First-principles data

crystal	space group	system	theory	remark	result
ScFeAl2	P4/mmm	(110) surface, 6.2 Å film	r²SCAN	-	mean nearest-neighbour (NN) spacing 2.593 angstrom; slab thickness between the outermost nuclei 4.883 angstrom; shortest interatomic contact 2.405 angstrom
Ba2ScTiO6	Fm-3m, #225	-	AM05	doubtful	volume 13.5 A^3/atom
Hf3ZrN3(11-20)	R3m, #160	6.4 Å thick layer	HSE06	doubtful: it includes the strain energy of another functional's geometry	E_surf 2.50 J/m²
Fe2Co2Pd4AsP3	Fmm2, #42	-	MACE-MPA-0 (machine-learned potential)	-	volume 13.0 A^3/atom
Ca2Zn3Ge(110)	Pmc2_1, #26	7.6 Å thick layer	r²SCAN	-	mean density of states in a window of roughly ±0.2 eV centred on EF 0.559 states/eV per atom
Ta8Mo(110)	I4/mmm, #139	13.9 Å thick layer	HSE06	-	mean density of states in a window of roughly ±0.2 eV centred on EF 1.021 states/eV per atom
MgZnSnO4	Cm, #8	neutral Sn vacancy (V_Sn) (6-fold site), 28-atom simulation cell	r2SCAN50	doubtful	computed widest gap in the density of states around EF 3.311 eV
IrAgCu6	P4/mmm	Mg substituting for Ag, 1 in 4	r²SCAN	-	a 3.708 angstrom; c lattice constant 7.325 angstrom; ⟨d⟩ from the doped site to its 12 NNs 2.629 angstrom; atomic volume change ΔΩ/Ω0 0.023 %